{"formula": "monoclinic BiIn2LaTe6", "sg": "Cm", "xc": "HSE06+D3(BJ)", "heat of formation [eV/atom]": -0.6}
{"formula": "In2GaAsP2", "sg": "Cm", "xc": "GGA-PBEsol", "heat of formation [eV/atom]": 0.0}
{"formula": "Na2BaSrBi2", "sg": "P-4m2", "xc": "N12", "heat of formation [eV/atom]": -0.5}
{"formula": "tetragonal Ba4ZnIn", "sg": "P4/mmm", "xc": "optB88-vdW", "heat of formation [eV/atom]": -0.3}
{"formula": "Ca2Zn3STe4", "sg": "R3m", "xc": "HSE", "remark": "doubtful: it includes the strain energy of another functional's geometry", "heat of formation [eV/atom]": -1.1}
{"formula": "tetragonal Rb2AgCl7", "sg": "I4/mmm", "xc": "r²SCAN", "heat of formation [eV/atom]": -1.1}
{"formula": "rhombohedral Ba2SrSi6", "sg": "R-3", "xc": "r²SCAN", "heat of formation [eV/atom]": -0.4}
{"formula": "monoclinic Ag3Cd2BiO6", "sg": "C2/m", "xc": "LAK", "remark": "doubtful: it includes the strain energy of another functional's geometry", "heat of formation [eV/atom]": -0.9}
{"formula": "TiSiC2", "sg": "R3m", "xc": "rev-vdW-DF2", "heat of formation [eV/atom]": -0.2}
{"formula": "CaLa2Se3", "sg": "P-3m1", "xc": "LDA", "heat of formation [eV/atom]": -2.1}
{"formula": "La2OS2", "sg": "P4/nmm", "xc": "r²SCAN", "remark": "doubtful: it includes the strain energy of another functional's geometry", "heat of formation [eV/atom]": -2.9}
{"formula": "orthorhombic La2GaSi3", "sg": "Pmm2", "xc": "HSE", "heat of formation [eV/atom]": -0.7}